DFT results

With DD-r2SCAN, we obtain for the Ga–Ta complex (Ga_Zr–Ta_Zr) in monoclinic ZrO₂ (most stable geometry for each charge state) (remark: its two charges lie on unlike sites or axes; not checked against measurements) an acceptor level (-/0) above Ev of 5.23 eV, a ∂(ε(0/-1) − E_VBM)/∂P of 22 meV/GPa and a d[EC − ε(0/-1)]/dP of -20 meV/GPa. Calculations on a Ru substitutional on Ti in rutile (TiO₂) (overall spin moment 1 μB when the defect charge is -1, 0 μB when it is -2) with DD-r2SCAN (remark: depends on the cell's size) yield a double acceptor level (2-/-) above Ev of 2.79 eV and a double acceptor level (2-/-) below Ec of 0.68 eV. Calculations on an adatom of Pt on free-standing monolayer 1T-ZrS2 with r2SCAN+rVV10 (remark: at one charge the adatom has sunk in, nearly as a split interstitial; one charge is never the lowest in HSE06 (negative U); such values missed their lab check) yield a double donor level (+/2+) above Ev of 0.01 eV, a double donor level (+/2+) below Ec of 1.53 eV and an ε(+2/+1) vs. vacuum of -6.79 eV. Calculations on Sr on Hf's site in HfO2 (Pca21) (net spin 2 μB at charge +2 and 1 μB at charge +1, in a metastable form at charge +1) with DFT-HSE06 (remark: the same atoms are lower as another defect; the host itself traps this carrier about as well) yield a double donor level (+/2+) above Ev of 0.61 eV and a double donor level (+/2+) below Ec of 5.47 eV. Calculations on Nb on Ga's site in zinc-blende GaP (F-43m) with r2SCAN with HSE06 band edges (remark: less sure for a partly filled d or f shell) yield a donor level (0/+) above Ev of 0.55 eV, a donor level (0/+) below Ec of 1.71 eV, an acceptor level (-/0) above Ev of 2.13 eV and an acceptor level (-/0) below Ec of 0.13 eV. Calculations on the Sb–vacancy pair (Sb_Si–Va_Si) in diamond cubic Si (Fd3̄m) (most stable geometry for each charge state) with DFT-r2SCAN (remark: the spin is unsure) yield a donor level (0/+) above Ev of 0.04 eV, a ∂(ε(+1/0) − E_VBM)/∂P of -14 meV/GPa and a d[EC − ε(+1/0)]/dP of -3 meV/GPa. Calculations on a S substitutional on O in HfZrO₄ (Pc) (O site, CN = 2 Hf + 2 Zr, ⟨d⟩ = 2.19 Å, M = 1 μB (q = +5) and 0 μB (q = +4), metastable geometry for q = +5) with DFT-HSE06 (remark: it has rearranged away from the named sites; one charge is never the lowest (negative U); an unsure charge correction; a lower structure may be missing; the host itself traps this carrier about as well) yield a transition level (4+/5+) above Ev of 0.15 eV and a transition level (4+/5+) below Ec of 5.47 eV. Calculations on a Bi substitutional on Ga in zinc-blende GaSb with r2SCAN+rVV10 with HSE06 band edges (remark: an unsure finite-size correction; spin-orbit coupling matters here, and is left out) yield a donor level (0/+) above Ev of 0.48 eV and a donor level (0/+) below Ec of 0.40 eV. With DFT-HSE06, we obtain for vanadium on Ti's site in free-standing monolayer TiS3 (remark: such values missed their lab check) an acceptor level (-/0) above Ev of 1.20 eV, an acceptor level (-/0) below Ec of -0.11 eV and an ε(0/-1) vs. vacuum of -4.56 eV. Calculations on an Ag substitutional on Si in low quartz (SiO₂) (overall spin moment 2 μB when the defect charge is +1, 1 μB when it is 0) with DD-r2SCAN (remark: the same atoms are lower as another defect) yield a donor level (0/+) above Ev of 2.76 eV and a donor level (0/+) below Ec of 7.83 eV. Calculations on a Br substitutional on As in luzonite Ga₃AlAs₄ (alloy with ordered site occupancies) with r2SCAN with HSE06 band edges yield a transition level (0/2+) above Ev of 1.39 eV and a transition level (0/2+) below Ec of 0.28 eV. Calculations on a single Ti interstitial in amorphous SiOₓ, x = 1.5 (energetically preferred site of each cell, arithmetic mean over cells) with DD-PBE0 on r2SCAN geometries (remark: not checked against measurements; the glass is a bond-switching model; inside a band) yield a triple donor level (2+/3+) above Ev of -0.33 eV.